[non-spin-polarized r2SCAN+rVV10//rev-vdW-DF2] reaction HCO* → CH* + O* on NiAl(100) (remark: the same calculation in rev-vdW-DF2 missed its lab check; these minima needn't be the lowest): E_TS − E_min, with min the local minimum just before the transition state = 0.458 eV, reverse activation barrier from the local minimum immediately after the transition state = 1.510 eV
[HSE06] rutile SnO2, Co_Sn center, charge 0, spin 1/2, about D2h symmetry, nucleus: Sn with 6 O at 2.06 to 2.07 Å, 5.85 Å from the atom with the most spin, mean of 4 alike: Voronoi spin population of the atom = 0.000 electrons
[HSE06 on r2SCAN+rVV10 geometries] rutile TiO2 codoped with 2 Mg_Ti and 4 Sb_Ti per 12 f.u., lowest arrangement found, stress-free, space group Pmmn (remark: not checked against measurements): calculated VBM–CBM gap = 3.79 eV
[HSE06] cubic Y2O3 (Ia-3), Ge on Y's site next to interstitial O, charge 0, spin 1/2, on the Y site with 6 O at a mean 2.28 Å, about C1 symmetry, nucleus: O with 4 Y at 2.23 to 2.42 Å and 1 O at 2.53 Å, 2.53 Å from the atom with the most spin (remark: this charge is never the stable one): oxygen-17 hyperfine interaction tensor eigenvalue closest to zero = -7.89 MHz, intermediate-magnitude principal value of the ¹⁷O hyperfine tensor = -8.05 MHz, ¹⁷O A-tensor eigenvalue of largest magnitude = -36.9 MHz, core-polarization contribution to the ¹⁷O isotropic hyperfine coupling constant = 7.97 MHz
[DD-PBE0 on HSE06 geometries] alpha-Al2O3 (R-3c, No. 167), C_Al–Si_Al complex, charge -1, spin 1/2, about C1 symmetry, nucleus: C with 2 O at 1.41 to 1.43 Å and 1 Si at 1.79 Å, part of the defect and with the most spin: A_iso(¹³C) = 462 MHz, dipolar ¹³C hyperfine coupling constant T (A∥ = a_iso + 2T) = 78.1 MHz, Voronoi spin population of the atom = 0.719 electrons
[r2SCAN] Re at the Cu(111)/TaN(0001) coincidence interface with N-terminated WC-type TaN, most stable site, one solute atom per 0.66 nm², matched at 4:3 surface cells, rotated by 30°, TaN strained by -0.6% and -0.6% (remark: an idealized interface, with no sites tried inside the TaN): d_min(Re-N) at the Re solute = 1.98 Å, d_min(Re-Cu) at the Re solute = 2.53 Å, atoms-in-molecules (AIM) charge of the Re solute atom = 0.78 e, local magnetic moment of the Re solute from Hirshfeld analysis = 0.00 μ_B, rhenium solute atomic volume from Voronoi analysis = 11.0 Å3
[HSE06 on r2SCAN geometries] GaAs (F-43m), C on Ga's site at the As core of the Lomer edge dislocation, Burgers vector 1/2⟨110⟩, line along ⟨110⟩, glide plane (001), core structure: 5/7 ring, one defect per 16.0 Å of line (remark: the same calculation in r2SCAN missed its lab check in Si; includes the potential of a charged line, which depends on the cell; the crystal between the cell's cores is strongly sheared): binding energy to the dislocation (positive = attractive) at a Fermi level 0.28 eV above the VBM = 1.21 eV, binding energy to the dislocation (positive = attractive) at a Fermi level 0.69 eV above the VBM = 1.21 eV
[HSE06-D3(BJ) on r2SCAN+rVV10 geometries] a bilayer of BiTeCl (Te-Bi-Cl from the bottom) on BiTeCl (Cl-Bi-Te from the bottom) midway between AcB CaB and AcB AbC stacking, sites lettered from the bottom, anions in capitals (remark: not checked against measurements; sensitive to the layer spacing, which this method didn't relax): energy relative to AcB CaB stacking = 38.95 meV per unit cell